Simulation summary

We ran PBEsol on HSE06 geometries on a native nitrogen interstitial (N_i) in α-GaN (charge 0, spin 1/2, about Cs symmetry, nucleus: Ga with 4 N at 1.97 to 2.07 Å, 3.41 Å from the atom with the most spin) and found that its nuclear quadrupole coupling constant (NQCC) of gallium-69 is 15.2 MHz and its net spin within the atom's Voronoi cell is -0.002 electrons.